Simulation summary

amorphous indium gallium zinc oxide (In:Ga:Zn = 2:3:1 in atomic ratio) with interstitial hydrogen, 174-atom sample no. 6, Fermi level at the conduction band minimum, against ½H2 | DD-PBE0 (remark: a learned potential made the glass; not checked against measurements; includes a lasting rearrangement of the glass) | minimum formation energy across sites in the -1 charge state (O–H configuration with two electrons trapped nearby): -1.03 eV
polar orthorhombic (Pca21) HfO2 with Al on 12.5% of the cation sites and compensating vacancies on 3.12% of the O sites, (001) film at -2% biaxial strain, one quasi-random Hf28Al4O62 cell, single domain, axis 1 the long one and 3 along the polarization as counted from fluorite | PBEsol (remark: not checked against measurements; a more distorted form of the stress-free polar phase is lower) | elastic modulus C44: 81 GPa | elastic modulus C55: 51 GPa | elastic modulus C66: 113 GPa
hydroxylated alpha-Al2O3 (0001) carrying 15.3 × 10¹⁴ bridging OH/cm², band of the O-Si stretch of SiH3 bonded to O (mixed with the antisymmetric deformation of SiH3 bonded to O; skeletal bend at Al bonded to six O; one mode per cell) at the reacting site after the step O-H* + SiH3(NSi2H6) → O-SiH3* + disilazane, 1.4 nm² cell | rev-vdW-DF2 (remark: such values missed their lab check in r2SCAN+rVV10; the product may have lower forms) | harmonic frequency ω: 919 cm-1
H/Si(111) (1 ML, one H on each top Si), F atom (in CHF2; bonded to C; one of 2 alike) of reacted CF2 (turned into CHF2 (with H from the slab, on Si)), coverage 0.87 per nm² | PBEsol ΔSCF on r2SCAN+rVV10 geometries (remark: other products may be lower) | F 1s binding energy (referenced to the vacuum level of the adsorbate-free surface, calibrated to one measured line): 691.25 eV
CHOH adsorbed on Ru(0001) precovered with 3.9 O per nm², 1.02 nm² cell | rev-vdW-DF2 (remark: this method missed its lab check on clean surfaces) | formation energy w.r.t. CH4(g) + H2O(g) + H2(g): 1.12 eV
otherwise bare Si(001)-2×1 surface with a full top layer of Ge atoms, reaction Sb2(g) → Sb2* (adsorption of a growth species), 2.36 nm² cell | HSE06-D3(BJ)//r2SCAN+rVV10 (remark: not checked against measurements) | adsorbate binding energy E_b (negative if bound): -3.91 eV
SiMe3Cl adsorbed on bare rutile TiO2(110), coverage 0.87 per nm², intact | r2SCAN+rVV10 (remark: at best metastable, as a reacted form is lower in r2SCAN+rVV10) | deformation energy of the surface: 0.10 eV | distortion energy of the adsorbate, E_dist,ads: 0.05 eV | interaction energy between the deformed adsorbate and the deformed surface: -1.08 eV | nonlocal dispersion contribution to the adsorption energy: -0.43 eV
unfunctionalized Cu2O(111), ordered monolayer of the thiol C10H5F17S (R-SH → RS* + H*, R = 1H,1H,2H,2H-perfluorodecyl, H* on a surface anion), 1.61 molecules per nm², 1 per cell | optB88-vdW on rev-vdW-DF2 geometries (remark: not checked against measurements; a non-stoichiometric surface may be more stable; includes a rearrangement of the surface) | monolayer formation energy per molecule from the uncoated substrate and the vapor (negative values favorable): -3.04 eV
Ga-substituted wurtzite ZnO (cation-site fraction 8.33%) with compensating cation vacancies (cation-site fraction 4.17%), stress-free, one quasi-random Zn42Ga4O48 cell | HSE06 (remark: the same calculation in r2SCAN+rVV10 missed its lab check) | basal-plane high-frequency permittivity ε_∞,11, 3 ∥ c: 3.63 | out-of-plane optical dielectric constant (parallel to c): 3.68
body-centered cubic Nb, substitutional Zn atom (ZnNb) | r2SCAN (remark: the same calculation in PBEsol missed its lab check) | one third of the trace of the isotropic elastic dipole tensor, Tr(P)/3 (positive if the defect expands the lattice): -4.1 eV
gas-phase dissociative ionization e⁻ + MeN=CH2 → CH2NCH2 + H⁺ + 2 e⁻, parent molecule: N-methylmethanimine | ωB97M-V//ωB97X-D3(BJ) | minimum energy thermochemically required for the reaction at 0 K: 17.17 eV
native oxide of molybdenum, modeled as amorphous MoO3 with 4.1 OH per nm², reaction Hacac → acac* + H* (by O-H scission; Hacac = acetylacetone (enol)), 1.46 nm² cell | HSE06-D3(BJ)//r2SCAN+rVV10 (remark: not checked against measurements; one patch of a glass that a learned potential made; the product is barely a minimum) | ΔE, separated reactants → adsorbed products: -0.55 eV
InGaZnO4 in P2/m, Pt substitutional on Ga (PtGa), with its cations ordered, net spin 0 μB at charge +1 and 1 μB at charge 0 | DD-r2SCAN (remark: a lower electronic state was found; such values missed their lab check) | emission linewidth at 0 K for electron capture by the +1 charge state: 0.56 eV
SiC in F-43m, cleavage along the (110) plane, cut between atomic planes 1.54 Å apart, with Si and C outermost on both sides | PBEsol on rescaled r2SCAN geometries (remark: not checked against measurements) | work of cleavage into two relaxed (1×1) surfaces: 6.28 J/m^2 | rigid decohesion energy (sum over both surfaces, no relaxation): 7.81 J/m^2 | ideal cleavage strength (rigid separation, estimated at the opening where the r2SCAN stress peaks): 55.8 GPa
Mo (110), bare, reaction [C4H9S]* + MoCl5 → Cl* + [C4H9S]MoCl4* at a full inhibitor layer of butanethiol (bound by BuSH → C4H9S* + ½ H2; 5.9 per nm²), less one molecule per cell,, 1.54 nm² cell, gas at 10 Pa | transition-state theory on rev-vdW-DF2//r2SCAN+rVV10 (remark: not checked against measurements; from a constrained structure, not a true saddle; other bonds change too; the top may be a constrained point on the way into the layer; with estimated vibrations) | log10(k_rev/s⁻¹) at 400 °C: -10.5
amorphous GaZnO_x (Ga/Zn = 2/1), O atom (neighbours Ga at 1.86 Å (which has 4 O), Ga at 1.90 Å (5 O), Ga at 2.04 Å (5 O); 3.81 Å from the defect) at an O vacancy (charge 0; the missing O was bonded to 3 Ga; nearest metals Ga at 1.4 Å, Ga at 1.6 Å, Ga at 2.3 Å, Zn at 3.2 Å and Ga at 3.3 Å) | HSE06 on r2SCAN geometries (remark: such values missed their lab check; a learned potential made the glass) | ¹⁷O QCC (C_Q): 4.80 MHz | η (EFG): 0.44
the aqueous cleavage of the Si-H bond of SiH(SiH3)2-H (a cluster model of silicon) by OH⁻, 2 further explicit waters, etchant at 1 mol/L, associative path | ωB97M-V/C-PCM//B3LYP-D4 (remark: this method missed its lab check; no saddle was found, so a constrained structure stands in for it) | ΔG of TS2 vs. separated reactants (Si–H cleavage, 25 °C): 49.9 kJ/mol
gaseous AlO(OH)⁺, doublet, cation of: hydroxooxoaluminium | ωB97X-D3(BJ) | zero-point vibrational energy: 0.408 eV | lowest vibrational frequency in the harmonic approximation: 103 cm-1 | highest harmonic vibrational frequency: 3975 cm-1
amorphous indium gallium zinc oxide with an atomic ratio of In:Ga:Zn = 1:4:1, O atom (bonded to 1 In, 1 Ga and 1 Zn; 3.06 Å from the defect) at an O vacancy (charge +2; the missing O was bonded to 3 Ga; nearest metals Ga at 2.0 Å, Ga at 2.1 Å, Ga at 2.2 Å, Ga at 2.9 Å and Ga at 3.5 Å) | HSE06 on r2SCAN geometries (remark: such values missed their lab check; a learned potential made the glass; includes a lasting rearrangement of the glass) | ¹⁷O QCC (C_Q): 4.73 MHz
reactant complex of the gas-phase protolysis MoCp(CO)2(NO) + HCOOH → Mo(HCOO)(CO)2(NO) + CpH, singlet | PW6B95-D3(BJ)//ωB97X-D3(BJ) (remark: not checked against measurements) | enthalpy relative to the separated reactants at 298 K: -25.0 kJ/mol
BAs in F-43m, (110) APB, after sliding sideways from the ideal structure, under 3% tensile strain along the plane's normal, counting the work against that constant stress | LDA on r2SCAN geometries (remark: not checked against measurements) | fault energy per unit area: 292 mJ/m²
amorphous indium gallium zinc oxide with an atomic ratio of In:Ga:Zn = 2:1:3, Zn atom (bonded to 3 O; 3.29 Å from the defect) at interstitial H (charge -1; as H on metal; nearest metals In at 1.8 Å, In at 2.5 Å, In at 2.9 Å, In at 3.2 Å and Zn at 3.3 Å) | LAK on r2SCAN geometries (remark: such values missed their lab check; a learned potential made the glass; usually not the lowest form at this charge) | ⁶⁷Zn quadrupolar coupling constant C_Q: 49.7 MHz
1T-HfS2-monolayer-supported Cu6 cluster, unreacted with the surface | HSE06+D3(BJ)//r2SCAN+rVV10 (remark: the same calculation in r2SCAN+rVV10 missed its lab check; the program warned about an electronic state; the flat form isn't level) | energy of the heaped or upright form less the flat-lying form: -0.37 eV
Ni2Si in Pnma, (011) slab, outer planes as cut: Si2/Si2/Ni2/Ni2 at depths of 0.0/0.9/1.1/1.9 Å, axes: 5.0 × 3.7 × 7.0 Å | r2SCAN+rVV10//rev-vdW-DF2 (remark: not checked against measurements) | specific surface energy (at mid-range chemical potentials): 2.7 J/m^2